Computed values

Ru(0001) fully covered with fcc-site H, surface Ru atom (bonded to 3 H and 9 Ru, and to Si of the adsorbate; 0.1 Å above the adsorbate-free surface's top heavy atom) beside intact adsorbed SiH2(NEt2)2, coverage = 0.63/nm2 by r2SCAN on r2SCAN+rVV10 geometries (remark: at best metastable, as a reacted form is lower) → Ru Bader charge (ground state) 0.20 e, Bader charge on core-ionised Ru, counting the hole's positive charge -0.10 e
TaN (space group P-62m), vacancy-assisted ruthenium migration, on the Ta sublattice, in a pair with one Ta vacancy by r2SCAN → Bader charge on Ru in the most stable configuration 0.16 e, μ(Ru) in the lowest-energy state 0 μ_B, relaxation volume in the lowest-energy state -4.5 Å3, minimum Ru-N distance in the ground state 2.03 angstrom, minimum Ru-Ta distance in the ground state 2.55 angstrom
Ru_i in amorphous GeSe, q = +2, average of the lowest-energy sites of the cells by r2SCAN (remark: a learned potential made the glass) → Bader charge on the Ru atom 0.00 e, total spin moment M<sub>tot</sub> 0.0 μ_B